{"formula": "RhCl(PF₃)₂* + B* -> Rh(PF₃)₂* + BCl* on Rh (111)", "xc": "rev-vdW-DF2", "Rh-Cl bond length in the transition state (breaking bond) [Å]": 2.53, "Cl-B bond length in the transition state (forming bond) [Å]": 2.50, "imaginary frequency of the transition state (magnitude, rigid slab) [cm⁻¹]": 41, "net adsorbate charge at the transition state from Bader analysis [e]": 0.11, "ZPE(TS) − ZPE(reactant state) [eV]": 0.00}
{"formula": "step in which surface-bound Al(CH₃CH(CH₂)CH₃)2 and RhCl₃ react to leave Al(CH₃CH(CH₂)CH₃)2Cl and RhCl₂ bound to the (110) face of RhAl terminated by aluminum and rhodium", "xc": "rev-vdW-DF2", "Rh-Cl bond length in the transition state (breaking bond) [Å]": 2.73, "Al-Cl bond length in the transition state (forming bond) [Å]": 3.38, "imaginary frequency of the transition state (magnitude, rigid slab) [cm⁻¹]": 80, "net adsorbate charge at the transition state from Bader analysis [e]": -1.14, "ZPE(TS) − ZPE(reactant state) [eV]": 0.06}